formula	space group	case	method	remark	result
dangling bond on an N atom bonded to two Si, near the Si2N2O–Si(001) interface	-	4.6 Å into the amorphous Si2N2O from interface 1, total charge 0, reaction: N-H → bare N + H on a nearby anion	DFT-HSE06	one path at one site in one model; not checked against measurements	forward barrier 2.79 eV; reverse barrier 0.82 eV; reaction energy (final less initial state) 1.98 eV
HF(ads) on F-precovered Mo(110) with an F areal density of 7.1 × 10^14 cm⁻²	-	surface cell area 1.12 nm²	optB88-vdW//rev-vdW-DF2	the same calculation in rev-vdW-DF2 missed its lab check on clean surfaces; the layer rearranges into a higher form than its reference, and a lower one may exist; an adsorbed state may be short-lived	adsorption energy (negative if bound) -0.33 eV; change in adsorption energy from the clean surface (positive if weaker) 0.00 eV
Si	Fd-3m	interstitial O at the perfect 60° dislocation, Burgers vector 1/2⟨110⟩, line along ⟨110⟩, glide plane (111), core structure: glide set, with a 5/7 ring and its core atoms paired along the line, one defect per 15.4 Å of line	HSE06 on r²SCAN geometries	not checked against measurements	most stable charge state (at the core, Fermi level at mid-gap) 0.00 e; most stable charge state (in the bulk, Fermi level at mid-gap) 0.00 e
amorphous SiO2 surface with an OH density of 4.1 nm⁻²	-	full inhibitor layer of 2,2,6,6-tetramethyl-3,5-heptanedione (enol) (bound by Hthd + OH* → C11H19O2* + H2O), A = 1.45 nm², θ = 1.4 molecules nm⁻²	rev-vdW-DF2//r²SCAN+rVV10	r2SCAN+rVV10 missed its lab check on layers' densities and losses; one patch of a glass that a learned potential made; the full layer is unfavourable at 200 °C and 100 Pa; the slab has a lower form	mean reaction energy per molecule 0.06 eV; reaction energy of putting back the most weakly held molecule 0.28 eV